First-principles data

A surface Mo atom (bonded to 2 O and 10 Mo, and to C of the adsorbate; 0.9 Å below the adsorbate-free surface's top heavy atom) beside intact adsorbed hexafluoroacetylacetone (enol) on p(2×1)-O/Mo(110) (0.5 ML, threefold hollow) (adsorbed at an areal density of 0.89/nm²) was studied in r2SCAN+rVV10 (remark: at best metastable, as a reacted form is lower), where its Mo–O bond length equals 2.07 Å, its shortest Mo–Mo bond equals 2.70 Å, its d_max(Mo–Mo) equals 3.27 Å and its Mo(surface)-C(adsorbate) bond distance equals 2.38 Å.
Within r2SCAN+rVV10, HfO2 (polar orthorhombic Pca2₁) doped with Ba on 3.12% of the cation sublattice and charge-balanced by vacancies on 1.56% of O sites (Hf31BaO63 SQS supercell, one configuration, matched to the polar phase's (111) plane at +2% biaxial strain, own lowest-energy orientation) is found to have an average volume per cation of 34.19 Å3 and an average biaxial film stress σf (compressive negative) of 6.4 GPa.
O vacancy in the vicinity of the a-In3GaZn2O8/a-HfO2 interface (3.9 Å deep in the a-In3GaZn2O8 layer measured from interface 2, bonded to 4 In) was studied in HISS (remark: one site in one model; shallow levels aren't counted; the defect moves or rebonds away from this site; a lower structure may be missing), where its equilibrium charge state over the entire bandgap of amorphous In3GaZn2O8 equals 2 e.
Nb on W's site in amorphous W2N (mean over sites) was studied in RPBE on r2SCAN geometries (remark: not checked against measurements; a learned potential made the glass; sites were chosen for an easy hop of the host's atom), where its defect-pair binding energy with a neighbouring V_W (positive: attractive, negative: repulsive) equals 0.10 eV.
Within r²SCAN, an O atom (bonded to 1 In, 2 Ga and 1 Zn at 1.86 to 2.33 Å) in non-crystalline InGaZnO4 (melt-quench model no. 4, without defects) (remark: such values missed their lab check; a learned potential made the glass) is found to have a C_Q(¹⁷O) of 3.16 MHz and a quadrupolar asymmetry parameter ηQ of 0.64.
Within PBEsol on HSE06 geometries, a missing P atom in zinc-blende indium monophosphide [F-43m, No. 216] (charge +2, spin 1/2, about C3v symmetry, nucleus: P with 4 In at 2.51 to 2.59 Å, 2.51 Å from the atom with the most spin, mean of 6 alike) (remark: this charge is never the stable one; the isotropic part lacks core polarization; in a test radical the isotropic part was over 25% off the all-electron value) is found to have a ³¹P isotropic hyperfine interaction a_iso of 5.47 MHz and an axial hyperfine parameter b of phosphorus-31 (with A∥ = a + 2b) of 4.57 MHz.
Within r2SCAN+rVV10//rev-vdW-DF2, cyclo[C(CHCH)CH(O)CHCHCHCH]* + * → cyclo[C(CHC)CH(O)CHCHCHCH]* + H* over Ru(10-15) (remark: not checked against measurements) is found to have a reaction energy with each species adsorbed separately of -0.85 eV.
the lutetium–iridium neutral-atom pair in isolation (ΔE = E_pair − ΣE_atom, lowest electronic state identified) was studied in scalar-relativistic r2SCAN (remark: not checked against measurements), where its interaction energy ΔE_int at 0.45 Å equals 7246.8 eV, its interaction energy ΔE_int at 0.5 Å equals 5092.5 eV, its interaction energy ΔE_int at 0.6 Å equals 2577.1 eV, its interaction energy ΔE_int at 0.7 Å equals 1387.9 eV, its interaction energy ΔE_int at 0.8 Å equals 781.8 eV and its interaction energy ΔE_int at 0.9 Å equals 451.2 eV.
Within PBEsol (partly with r2SCAN force constants) + T-matrix and Boltzmann transport, C on As's site in zinc-blende AlAs [F-43m] (charge -1, no free-carrier scattering, 1e20 defects/cm³, 300 K, relaxation-time approximation) (remark: the same calculation in r2SCAN missed its lab check on dopants that give free carriers; the defect's scattering is probably a little low) is found to have a 50% accumulation frequency of the lattice thermal conductivity of 1.5 THz and a phonon MFP Λ at κ_cum/κL = 50% of 450 nm.
gaseous Mo(N2) (name: (dinitrogen)molybdenum) was studied in PBE0-D3(BJ)//ωB97X-D3(BJ) (remark: not checked against measurements), where its IP_ad equals 6.46 eV, its vertical electron affinity equals 0.35 eV, its adiabatic electron affinity EA_ad equals 0.35 eV and its vertical detachment energy of the anion equals 0.36 eV.
Within scalar-relativistic r2SCAN, the sulfur–rhodium neutral-atom pair in isolation (spin treatment: unrestricted, state: lowest found) is found to have an expectation value of the S² operator with the atoms 2 Å apart of 3.76.
Within HSE06-D3(BJ)//r2SCAN+rVV10, the reaction O-H* + AlMe2(OiPr) → O-AlMe(OiPr)* + CH4 (first ligand exchange) on hydroxylated monoclinic HfO2(-111), with 2.3 terminal OH and 2.3 bridging OH per nm² (1.31 nm² surface cell) (remark: not checked against measurements) is found to have a reactant adsorption energy (negative if bound) of -3.39 eV, an energy of the separated products relative to the separated reactants of -4.31 eV, an overall reaction energy at the most favourable site found (isolated reactants → isolated products) of -4.31 eV, an energy of reaction with all products still adsorbed, relative to the isolated reactants of -4.66 eV and an energy cost of releasing the product molecule from the surface into the gas phase of 0.35 eV.
The initial uptake of MoCl5 after the inhibitor butylphosphonic acid (100 Pa; a full layer wherever it stays) on (2×1)-reconstructed Si(100) with each dimer atom capped by a single H compared with amorphous SiO2 bearing 4.1 OH/nm² (gas-phase precursor at a pressure of 10 Pa) was studied in transition-state theory on rev-vdW-DF2//r2SCAN+rVV10 (no better than guessing on published processes) (remark: this method missed its lab check on sticking probabilities; first steps on ideal surfaces, not a film's selectivity; one patch of a glass that a learned potential made; the slab has a lower form; this approach missed its lab check on selectivity; uptake on SiO2 is rough), where its log10 uptake rate ratio (H-terminated Si/SiO2) at 250 °C equals 0.8, its log10 uptake rate ratio (H-terminated Si/SiO2) at 400 °C equals 0.7 and its log10 uptake rate ratio (H-terminated Si/SiO2) at 550 °C equals 0.7.
gaseous HfMe(NMe2) (name: (dimethylamido)(methyl)hafnium) was studied in ωB97X-D3(BJ), where its zero-point energy equals 3.142 eV.
CH3C/γ-TiAl(110) (Al-terminated) (1.37 nm² surface supercell) was studied in r2SCAN+rVV10//rev-vdW-DF2 (remark: not checked against measurements; the slab's lower magnetic state isn't used), where its ΔEf per adsorbate at 0.7 nm^-2 vs. CH4(g) and H2(g), mean equals 1.62 eV, its ΔEf per adsorbate at 2.9 nm^-2 vs. CH4(g) and H2(g), mean equals 1.62 eV, its ΔEf per adsorbate at 4.4 nm^-2 vs. CH4(g) and H2(g), mean equals 1.80 eV, its ΔEf per adsorbate at 5.8 nm^-2 vs. CH4(g) and H2(g), mean equals 1.97 eV and its ΔEf per adsorbate at 7.3 nm^-2 vs. CH4(g) and H2(g), mean equals 2.09 eV.
V_O containing one H in amorphous In_1Ga_3Zn_2O_x (site average) was studied in HSE06 + transition-state theory with r2SCAN prefactors (remark: a learned potential made the glass; not checked against measurements), where its log10(k/s⁻¹) for the lowest-barrier M–H → hydroxyl conversion at 100 °C, q = +1 equals -2.5, its log10(k/s⁻¹) for the lowest-barrier M–H → hydroxyl conversion at 250 °C, q = +1 equals 2.0 and its log10(k/s⁻¹) for the lowest-barrier M–H → hydroxyl conversion at 400 °C, q = +1 equals 4.5.